Crystal	Space group	System	Theory	Result	expt.
Pt2Ni	P-3m1	-	GGA-PBEsol	calculated energy gap 0.00 eV	-
InS	Pnnm	+0.5% uniaxial strain along [001]	r²SCAN	calculated energy gap 1.78 eV	unstrained InS (β, orthorhombic, Pnnm): band gap = 2.07 eV (indirect)
Co₃Au₃Sn₂	Pm	-1% uniaxial strain along [010]	GGA-PBEsol	density of states N(E) averaged over approximately E_F ± 0.4 eV 1.006 states/eV per atom; largest on-site spin moment 1.133 Bohr magnetons; E_strain 0.389 meV/atom; uniaxial stress (tension positive) -0.792 GPa	-
ordered Hf₀.₅Ti₂.₅C₂	P3m1	at 4 GPa	r²SCAN	cell length a 3.078 Å; c 15.16 Å; mass per unit volume 6.218 g/cm³; mean nearest-neighbor separation 2.105 Å; shortest Ti–neighbor distance in the first coordination shell 2.058 Å; longest Ti–neighbour distance in the first coordination sphere 2.203 Å	-